crystal & space group & functional & calculated minimum direct energy gap [eV] \\
\hline
ordered Sr$_{0.25}$Ca$_{0.75}$S & P4/mmm, #123 & LC-ωPBE & 8.387 \\